DFT results

crystal & space group & method & remark & formation energy from the elements [eV per atom] \\
\hline
cubic Ir6FeHf & Fm-3m & DFT (PBEsol) & not the ground state & -0.35 \\
tetragonal AlMg2O4 & I4/mmm & MACE-MPA-0 (machine-learned potential) & - & -2.41 \\
cubic IrAuY2 & Fm-3m & r2SCAN meta-GGA & - & -0.92 \\
SO2 & P21 & SevenNet-l3i5+D3(BJ) (machine-learned potential) & doubtful: it relaxed to a cell whose proportions differ from the given one's by over 8% & -1.12 \\
cubic Ir2MnGe & Fm-3m & rSCAN & doubtful: it includes the strain energy of another functional's geometry & -0.31 \\
Ir2NiAg3 & C2/m & MACE-MPA-0 (machine-learned potential) & - & 0.34 \\
orthorhombic ordered Ga0.5Al0.5As0.5Sb0.5 & Pmc2_1 & WC & - & -0.23 \\
NaAuTeSe2 & C2/c & PET-OMat-S+D3(BJ) (machine-learned potential) & - & -0.35 \\